DFT results

1. non-crystalline Ga-Zn oxide of metal composition Ga:Zn = 1:1, Ga atom (bonded to 5 O; 3.24 Å from the defect) at interstitial H (charge -1; as H on metal; nearest metals Ga at 1.6 Å, Zn at 2.4 Å, Ga at 3.0 Å, Ga at 3.2 Å and Zn at 3.3 Å): r2SCAN (remark: such values missed their lab check; a learned potential made the glass; usually not the lowest form at this charge) quadrupole coupling C_Q of ⁷¹Ga 23.7 MHz, field-gradient asymmetry η 0.48
2. aqueous cleavage of the Si-O bond of Si(OH)3-OH by two HF, extra explicit H2O: 3, etchant: 1 mol/L, preassociated, mechanism: associative: PBE0-D3(BJ)/SMD//B3LYP-D4 (remark: this method missed its lab check) Gibbs energy barrier at 25 °C (largest rise from the reactants or any minimum reached first) 58.3 kJ/mol, log10 of the Eyring rate per bond in s⁻¹ (25 °C, 1 mol/L of preassociated etchant) 2.6
3. the reaction HCOOH* → CHOH* + O* on Ru(0001) precovered with 1.3 (EtCp) per nm², 1.59 nm² cell: optB88-vdW//rev-vdW-DF2 (remark: not checked against measurements; an adsorbed state may be short-lived) reaction energy (each species adsorbed separately) -0.55 eV
4. Hf$_{0.5}$Zr$_{0.5}$O$_{2}$:Be (Pca2₁, 9.38% cation-site substitution, 4.69% of O sites vacant for charge balance), unstressed, one Zr$_{15}$Hf$_{14}$Be$_{3}$O$_{61}$ special quasi-random structure, single-domain, long axis labelled 1, positive 3 along the polarization relative to the fluorite parent phase: HSE06 (remark: not checked against measurements) piezoelectric constant e33 -0.65 C/m², piezoelectric constant e31 -1.23 C/m², piezoelectric constant e32 -0.97 C/m², piezoelectric constant e15 -0.08 C/m², piezoelectric constant e24 0.35 C/m²
5. Ag$_{5}$Pb$_{2}$O$_{6}$ [P$\bar{3}$1m], r2SCAN-relaxed structure: r²SCAN + SOC + Boltzmann transport with a constant relaxation time (remark: the same calculation in r2SCAN missed its lab check on Hall coefficients for a constant mean free path) ordinary weak-field Hall coefficient at 295 K (negative if electron-like) (field along a) -6.57 ×10⁻¹⁰ m³/C, ordinary weak-field Hall coefficient at 295 K (negative if electron-like) (field along c) -12.8 ×10⁻¹⁰ m³/C, ordinary weak-field Hall coefficient at 295 K (negative if electron-like) (averaged over directions) -8.64 ×10⁻¹⁰ m³/C
6. AlMeCl2 adsorbed on β-Si3N4(0001) with 6.0 NH2 and 6.0 NH per nm², coverage 0.67 × 10¹⁴ cm⁻², molecular state: r²SCAN+rVV10 shortest bond from adsorbate Al to surface N 1.95 Å, shortest hydrogen bond (N-H···Cl, from the surface's H to the acceptor) 2.55 Å, largest change in Al-Cl bond length on adsorption 0.077 Å, largest change in Al-C bond length on adsorption 0.025 Å, largest change in C-H bond length on adsorption 0.004 Å
7. antipolar orthorhombic (Pbca) Hf0.5Zr0.5O2 with Al on 6.25% of the cation sites, Y on 6.25% of the cation sites and compensating vacancies on 3.12% of the O sites, stress-free, one quasi-random Hf14Zr14Al2Y2O62 cell: LDA (remark: not checked against measurements) shortest edge of the pseudocubic cell 4.992 Å, middle edge of the pseudocubic cell 5.019 Å, longest edge of the pseudocubic cell 5.150 Å
8. ZrSi$_{2}$ [Cmcm], complex of one Si atom on an Zr site and one Zr vacancy: r2SCAN (remark: not checked against measurements) binding energy (positive if they attract) (Zr vacancy and Si on Zr's site) 0.11 eV
9. a-InGaZnO$_{4}$ (6.9 OH/nm²), reaction [C4H9S]* + Hf(NMe2)4 → NMe2* + [C4H9S]Hf(NMe2)3 (Hf(NMe2)4 = tetrakis(dimethylamido)hafnium) at a full inhibitor layer of butanethiol (bound by BuSH + OH* → C4H9S* + H2O; 5.2 per nm²), lateral cell area: 1.16 nm²: HSE06-D3(BJ)//r²SCAN+rVV10 (remark: not checked against measurements; one patch of a glass that a learned potential made; the slab has a lower form) reaction energy (from the separated reactants to the adsorbed products) 0.38 eV
10. Si [P6$_{3}$/mmc], Te-on-Si substitutional defect at the (0001)-plane I3 (T2) SF, charge state 0, relative to its bulk site: PBEsol on rescaled r²SCAN geometries (VASP) (remark: not checked against measurements) site energy (1.2 Å from the fault's middle, in hexagonal stacking) 0.035 eV, site energy (2.0 Å from the fault's middle, in cubic stacking) -0.038 eV
11. pristine (100) surface of TiN, reaction HfCl4 → HfCl4* (between the inhibitors) at a full inhibitor layer of ethanol (bound by EtOH → C2H5O* + ½ H2; 6.7 per nm²), less one molecule per cell,, lateral cell area: 1.78 nm²: r²SCAN+rVV10 (remark: not checked against measurements; the top may be a constrained point on the way into the layer) transition-state energy (relative to the separated reactants) -0.38 eV, activation barrier (from the adsorbed state) 0.15 eV
12. amorphous indium gallium zinc oxide with an atomic ratio of In:Ga:Zn = 3:2:1, O atom (bonded to 3 In and 1 Zn; to 2 In and 1 Zn without the defect; 3.59 Å from the defect) at an O vacancy (charge +2; the missing O was bonded to 4 In; nearest metals In at 2.4 Å, In at 2.6 Å, In at 2.6 Å, In at 2.7 Å and Ga at 3.8 Å): r2SCAN (remark: such values missed their lab check; a learned potential made the glass) quadrupole coupling C_Q of ¹⁷O 3.23 MHz, field-gradient asymmetry η 0.34
13. cleavage of the VO(OH)–OH bond in gas-phase VO(OH)$_{2}$: PBE0-D3(BJ)//ωB97X-D3(BJ) (remark: not checked against measurements) bond dissociation energy at 0 K 4.59 eV
14. amorphous SiO2 with 4.1 Si-CH3 per nm², C atom (in C7H6O; bonded to H and 2 C; one of 5 alike) of reacted benzaldehyde (turned into C8H9O (with CH3 from the slab, on Si)), coverage 0.69 per nm²: PBEsol ΔSCF on r²SCAN+rVV10 geometries (remark: its lab check passed, but had no case like this; one small patch, and a learned potential made the glass; other products may be lower) core-level C 1s binding energy (from the vacuum level of the adsorbate-free surface, calibrated to one measured line) 289.17 eV
15. SiOH adsorbed on the Mo(321) surface: RPBE//rev-vdW-DF2 (remark: the same calculation in rev-vdW-DF2 missed its lab check) formation energy (against H2O(g), SiH4(g) and H2(g)) -1.97 eV
16. amorphous indium gallium zinc oxide with an atomic ratio of In:Ga:Zn = 1:1:2, H atom (of a hydroxyl; nearest O at 0.971 and 2.25 Å; its O has Ga at 1.97 Å (which has 5 O), Zn at 2.10 Å (4 O), Zn at 2.21 Å (4 O)) at interstitial H (charge +1; as a hydroxyl; nearest metals Ga at 2.3 Å, Zn at 2.4 Å, Zn at 2.5 Å, Zn at 2.6 Å and In at 3.1 Å): HSE06 on r²SCAN geometries (remark: such values missed their lab check, which had only other elements; a learned potential made the glass) quadrupole coupling C_Q of ²H 0.293 MHz, field-gradient asymmetry η 0.04
17. rock salt AlN with Mg on 25% of the cation sites and Zr on 25% of the cation sites, stress-free, one quasi-random Al24Mg12Zr12N48 cell: HSE06 on r²SCAN+rVV10 geometries (remark: not checked against measurements) highest filled level relative to the wurtzite phase's (aligned at the anions) -0.07 eV, lowest empty level relative to the wurtzite phase's (aligned at the anions) -0.56 eV
18. Mo(NH)I* decomposition to Mo(NH)* + I* over Mo/N-terminated β-Mo$_{2}$N(001): RPBE//rev-vdW-DF2 (remark: the program warned about an electronic state) activation barrier from the adsorbed reactant 0.54 eV
19. clean Co(0001) surface, MoO2Cl2 adsorbed on a full inhibitor layer of 3-hexyne (bound by hexyne → C6H9* + ½ H2; 3.4 per nm²), less one molecule per cell,, lateral cell area: 1.47 nm²: transition-state theory on optB88-vdW//r²SCAN+rVV10 (remark: not checked against measurements; the reference layer relaxed to a lower form; with estimated vibrations) Arrhenius activation energy of molecular desorption (400 °C) 2.28 eV, log10 of the rate constant of molecular desorption in s⁻¹ (250 °C) -4.7, log10 of the rate constant of molecular desorption in s⁻¹ (400 °C) 0.2, log10 of the rate constant of molecular desorption in s⁻¹ (550 °C) 3.3
20. gas-phase reaction La(dmap)3 + H2O → La(OH)(dmap)2 + Hdmap, dmap: 1-dimethylamino-2-propoxo: PBE0-D3(BJ) magnitude of the transition state's imaginary frequency 511 cm-1, O-H distance in the transition state (breaking bond) 1.267 Å, La-O distance in the transition state (breaking bond) 2.560 Å, O-H distance in the transition state (forming bond) 1.152 Å, La-O distance in the transition state (forming bond) 2.500 Å
21. substrate-free HfO$_{2}$ film with a thickness of 6 cation layers, cut parallel to the (001) plane of the polar Pca21 crystal, polar axis [001], coverage of 3 H$_{2}$O per 26 Å² on each face, with 1 H⁺ per 26 Å² shifted from the positive face to the negative face: r²SCAN+rVV10 (remark: not checked against measurements) spacing between cation layers 1 and 2 (counted from the polarization's positive face) 2.514 Å, spacing between cation layers 2 and 3 (counted from the polarization's positive face) 2.506 Å, spacing between cation layers 3 and 4 (counted from the polarization's positive face) 2.514 Å, spacing between cation layers 4 and 5 (counted from the polarization's positive face) 2.520 Å, spacing between cation layers 5 and 6 (counted from the polarization's positive face) 2.500 Å
22. amorphous hydrogenated silicon carbonitride (a-SiCN:H) containing 39 at.% hydrogen (Si$_{36}$N$_{22}$C$_{28}$H$_{54}$ model), reaction Si-C + H2 → Si-H + H-C of one molecule with one Si-C bond, saddle-point configuration for a single 1.95 Å bond chosen for a low saddle-point energy, nearest neighbours 2 N and 2 C for the attacked Si, 1 H and 3 Si for the leaving C, angles to the bond at the latter 85°, 108° and 122°: r²SCAN+rVV10 (remark: the glass is a bond-switching model) Bader charge of the attacked Si 2.87 e, Bader charge of the leaving C -1.94 e, Bader charge of the molecule's attacking H -0.16 e, Bader charge of the transferred H 0.09 e
23. free-standing 2H-MoSe$_{2}$ monolayer with F at the Se site: HSE06 (remark: the spin is unsure; may be a broken-symmetry spin state; such sites, shapes and spins missed their lab check) net spin moment (charge -1) 2 μB
24. MgO [Fm-3m], Fe on Mg's site, charge +1, 5 unpaired electrons, no free-carrier scattering, 1e20 defects/cm³: HSE06 (partly with r²SCAN force constants) + T-matrix and Boltzmann transport (remark: the same calculation in r2SCAN missed its lab check on dopants that give free carriers; the defect's scattering is probably a little low; leaves out scattering by the defect's spin or reorientation) mean phonon-defect scattering rate (2 THz) 0.16 ns⁻¹, mean phonon-defect scattering rate (3 THz) 0.93 ns⁻¹, mean phonon-defect scattering rate (4 THz) 4.6 ns⁻¹, mean phonon-defect scattering rate (6 THz) 120 ns⁻¹, mean phonon-defect scattering rate (8 THz) 55 ns⁻¹, mean phonon-defect scattering rate (12 THz) 85 ns⁻¹